| compound | space group | theory | mean interatomic distance between antimony and its 4 nearest neighbouring atoms [Å] | mean interatomic distance between arsenic and its 4 nearest neighbouring atoms [Å] |
|---|---|---|---|---|
| monoclinic InGa₂AlSb₂As₂ | #8 | DFT-PBE | 2.702 | 2.579 |
| InGaAlSbAs2 | C2 | DFT-PBEsol | 2.672 | 2.539 |